DFT results

[harmonic transition-state theory on optB88-vdW//rev-vdW-DF2] the reaction CH4* → CH3* + H* on Mo(111) (remark: the same calculation in rev-vdW-DF2 missed its lab check on barriers): log10 of the rate constant of the forward reaction in s⁻¹ at 200 °C = 5.6, log10 of the rate constant of the forward reaction in s⁻¹ at 300 °C = 6.6, log10 of the rate constant of the forward reaction in s⁻¹ at 400 °C = 7.4, log10 of the reverse rate constant in s⁻¹ at 300 °C, per site at unit coverages = 4.9, log10 of the fraction of gas-phase collisions with the surface that lead to reaction at 300 °C = -4.7
[harmonic transition-state theory on rev-vdW-DF2] surface dissociation step CH3C(CH3)NC(CH3)N* + * → CH3C(CH2)NC(CH3)N* + H* on Al/Ni-terminated NiAl(110) (remark: this method missed its lab check on barriers): log10 of the rate constant of the forward reaction in s⁻¹ at 200 °C = 7.2, log10 of the rate constant of the forward reaction in s⁻¹ at 300 °C = 8.2, log10 of the rate constant of the forward reaction in s⁻¹ at 400 °C = 8.9, log10 of the reverse rate constant in s⁻¹ at 300 °C, per site at unit coverages = 7.0
[harmonic transition-state theory on RPBE//rev-vdW-DF2] reaction Ru(MeCp)* → Ru* + (MeCp)* on Ru(0001) (remark: DFT didn't follow the whole path): log10 of the rate constant of the forward reaction in s⁻¹ at 200 °C = -3.8, log10 of the rate constant of the forward reaction in s⁻¹ at 300 °C = -1.1, log10 of the rate constant of the forward reaction in s⁻¹ at 400 °C = 0.8, log10 of the reverse rate constant in s⁻¹ at 300 °C, per site at unit coverages = 5.6
[harmonic transition-state theory on RPBE//rev-vdW-DF2] Al–ligand bond cleavage on Al-terminated Al3Ti(110) (Al(CH3CH(CH2)CH3)Br* → AlBr* + CH3CH(CH2)CH3*): log10 of the rate constant of the forward reaction in s⁻¹ at 200 °C = 7.1, log10 of the rate constant of the forward reaction in s⁻¹ at 300 °C = 8.0, log10 of the rate constant of the forward reaction in s⁻¹ at 400 °C = 8.7, log10 of the reverse rate constant in s⁻¹ at 300 °C, per site at unit coverages = 11.1